Computed values

- tin(II) selenide, 2D form, isotropic in-plane strain of +4.8%: LDA ionization potential 5.0 eV